DFT results

compound, system, theory, result
α-quartz SiO₂(0001) slab at a geminal hydroxyl coverage of 9.7 OH/nm², "etch step (*O)2SiCl2 + Cl2(g) → (*O)SiCl3 + *OCl (Cl2 breaking the Si-O back bond), 1.44 nm² cell", r²SCAN+rVV10, vibrational zero-point correction to ΔE‡ with respect to the pre-reaction adsorption complex -0.01 eV; ZPE(TS) − ZPE(separated reactants) 0.01 eV; ZPE correction to E_ads (before reaction) 0.02 eV; ZPE correction to ΔE_rxn (product relative to separated reactants) 0.01 eV
otherwise H-terminated Si(001)-(2×1), "reaction SiH3CH3(g) → SiH2CH3* + H* (dissociative adsorption) at neighbouring atoms of two dimers in one row (bare Si and bare Si), 2.36 nm² cell", r²SCAN+rVV10, ΔE_ZPE of the intrinsic activation barrier (adsorbed state → TS) -0.04 eV; ΔZPE of the transition state relative to the separated reactants -0.02 eV; ΔZPE_ads before reaction 0.02 eV; ZPE(product) − ZPE(separated reactants) 0.05 eV